indium chromium vanadium fluoride InCrVF₆ (P312) / r2SCAN+U / net magnetic moment 0.67 μB/atom
La2Mn2Ge2N (C2/m) / DFT (r2SCAN) / net magnetic moment 0.00 μB/atom